The reaction Hf* + 4 Cl* + HNMe2(g) → Hf vacancy + HfCl3(NMe2)(g) + HCl(g) at a top Hf atom (originally bonded to 4 O and 3 Cl) on chlorinated monoclinic HfO2(-111), with 9.2 Cl per nm² (1.31 nm² cell) was studied in ωB97M-V//r²SCAN+rVV10 (remark: r2SCAN+rVV10 missed its lab check on which materials etch; includes the strain of a crowded layer; may include a rearrangement of the surface), where its energy of the overall reaction per atom removed equals 2.51 eV.
Within DFT (PBEsol), 50 cation% Mg-doped layered hexagonal ZnO (buckling suppressed, dopants filling complete columns parallel to c) (fully relaxed Zn24Mg24O48 supercell) (remark: not checked against measurements) is found to have an energy relative to the wurtzite phase of 19.1 meV per formula unit.
Within r²SCAN + T-matrix and Boltzmann transport, a carbon-on-aluminum substitution (C_Al) in zinc-blende aluminum arsenide [F-43m] (N_defect = 1e20 cm^-3, charge state +1, free-carrier scattering omitted) (remark: this method missed its lab check on dopants that give free carriers) is found to have a lattice thermal conductivity at 300 K with defect scattering from the mass difference only of 91.2 W/m-K.
Within ωB97M-V//r²SCAN+rVV10, the reaction Hf(OCH3)3* + F* → Hf vacancy + HfF(OCH3)3(g) at a top Hf atom (originally bonded to already come out onto the surface, 6.3 Å from its site, and has 6 F) on fluorinated monoclinic HfO2(-111) surface at a F coverage of 18.3 nm⁻² (rebuilt surface structure, A_cell = 1.31 nm²) (remark: not checked against measurements; includes a rearrangement of the surface; the surface has many rebuilt forms, and lower ones may exist; the surface is metastable, as it has a lower form) is found to have an energy change on desorption of the etch product of 3.83 eV.